{"compound": "tetragonal FeRh6Cu", "space_group": "P4/mmm, #123", "method": "r2SCAN meta-GGA", "magnetisation [T]": 0.60, "spin polarisation at Fermi level [%]": -20}
{"compound": "orthorhombic Sr6InSi2", "space_group": "Immm, #71", "method": "r2SCAN meta-GGA", "magnetisation [T]": 0.058, "spin polarisation at Fermi level [%]": 58}
{"compound": "monoclinic KCdUTe3", "space_group": "P2_1/m, #11", "method": "r2SCAN+rVV10", "magnetisation [T]": 0.16}
{"compound": "monoclinic Fr5Sb2Br12", "space_group": "C2/m, #12", "method": "r2SCAN+rVV10", "magnetisation [T]": 0.012, "spin polarisation at Fermi level [%]": -38}
{"compound": "Hf2Mn4Al3C3", "space_group": "C2/c", "method": "r2SCAN meta-GGA", "magnetisation [T]": 0.001, "spin polarisation at Fermi level [%]": 0.0}
{"compound": "La5Rh2Ag", "space_group": "I4/mcm", "method": "r2SCAN meta-GGA", "magnetisation [T]": 0.055, "spin polarisation at Fermi level [%]": 8}
{"compound": "orthorhombic Y4AlTe", "space_group": "Pnma, #62", "method": "r2SCAN meta-GGA", "magnetisation [T]": 0.024, "spin polarisation at Fermi level [%]": -27}
{"compound": "orthorhombic ZrCrCo", "space_group": "Amm2, #38", "method": "r2SCAN meta-GGA", "magnetisation [T]": 0.58, "spin polarisation at Fermi level [%]": -4}